Computed values

Q: What does ωB97X-D3(BJ) give for the transition state for the gas-phase silylation reaction ZrCl4 + Si2H6 → Zr(SiH3)Cl3 + SiH3Cl (S = 0 pathway)?
A: The absolute value of the imaginary frequency is 199 cm⁻¹, the bond length d_Zr–Si of the additional bond between the two reacting species is 2.83 angstrom, the Zr-Si MBO (additional reactant–reactant bond) is 0.34, the bond length d_Zr–H of the additional bond between the two reacting species is 2.24 angstrom, the Zr-H MBO (additional reactant–reactant bond) is 0.18 and the Hirshfeld charge of the first reactant fragment is -0.08 e.

Q: What does ωB97X-D3(BJ) give for the transition state for the gas-phase silylation reaction SiH2I2 + Si2H6 → SiH3SiHI2 + SiH4 (S = 0 pathway)?
A: The absolute value of the imaginary frequency is 269 cm⁻¹, the length of the additional Si–Si bond between the two reactants is 2.49 angstrom, the Mayer bond order of the additional Si–Si bond between the two reactants is 0.51 and the Hirshfeld charge of the first reactant fragment is -0.12 e.

Q: What does ωB97X-D3(BJ) give for the transition state in the vapor-phase reaction of Si(OCH3)3(CH2CH2CH3) and Si(NH2)4 (product Si(NH2)3(NHSi(OCH3)2(CH2CH2CH3)), byproduct CH3OH) (singlet path; second reactant: a molecular model of an amino group; surface modeled: silicon nitride)?
A: The absolute value of the imaginary frequency is 1127 cm⁻¹ and the Hirshfeld charge of the first reactant fragment is -0.14 e.

Q: What does ωB97X-D3(BJ) give for the transition state of the gas-phase addition MoO2(acac)2 + HCl → MoO(acac)2(OH)Cl (singlet path; acac: acetylacetonate)?
A: The absolute value of the imaginary frequency is 99 cm⁻¹ and the Hirshfeld charge of the first reactant fragment is 0.37 e.

Q: What does ωB97X-D3(BJ) give for the transition state of the gas-phase silylation SiH2Cl2 + SiH4 → SiH3SiHCl2 + H2 (singlet path)?
A: The absolute value of the imaginary frequency is 1370 cm⁻¹, the bond length d_Si–H of the additional bond between the two reacting species is 1.58 angstrom, the Si-H MBO (additional reactant–reactant bond) is 0.41 and the Hirshfeld charge of the first reactant fragment is -0.12 e.

Q: What does ωB97X-D3(BJ) give for the transition state of the gas-phase abstraction CuI + CH3 → Cu + CH3I (doublet path)?
A: The absolute value of the imaginary frequency is 291 cm⁻¹, the bond length d_Cu–C of the additional bond between the two reacting species is 4.94 angstrom, the Cu-C MBO (additional reactant–reactant bond) is 0.13, the Hirshfeld charge of the first reactant fragment is -0.01 e and the fragment spin population of reactant 1 is 0.45.

Q: What does ωB97X-D3(BJ) give for the transition state of the gas-phase ligand exchange Ga(CH3)3 + TiCl4 → Ga(CH3)2Cl + Ti(CH3)Cl3 (singlet path, step 2 of 2)?
A: The absolute value of the imaginary frequency is 26 cm⁻¹ and the Hirshfeld charge of the first reactant fragment is 0.21 e.

Task: estimate the ωB97X-D3(BJ) result for the transition state of the gas-phase protolysis Pt(MeCp)(CH3)3 + HCl → Pt(MeCp)(CH3)2Cl + CH4 (step 1 of 2 along the singlet reaction coordinate).
Answer: absolute value of the imaginary frequency 590 cm⁻¹, bond length d_Pt–H of the additional bond between the two reacting species 1.92 angstrom, Pt-H MBO (additional reactant–reactant bond) 0.16 and Hirshfeld charge of the first reactant fragment 0.46 e